First-principles data

| formula | space group | functional | remark | energy of mixing from Rb2KPdF6 and Rb2KPdCl6 in the I4/m structure [meV/atom] |
|---|---|---|---|---|
| Rb2KPdCl4F2 | C2/m | PBEsol | doubtful: the cell and its end members may not have kept one structure | -7.828 |